Simulation summary

| crystal | space group | theory | result |
|---|---|---|---|
| Cs8Cu16V7MoSe32 | P1 | r2SCAN+rVV10 | atomic volume 25.9 Å³/atom |
| As2 Mn1 Ni7 | I4/mmm | r²SCAN | crystal density 8.24 g/cc; ΔE vs. competing phases 49 meV atom⁻¹; atomization energy per atom 4.34 eV atom⁻¹; electronic DOS g(E_F) 0.62 per eV per atom |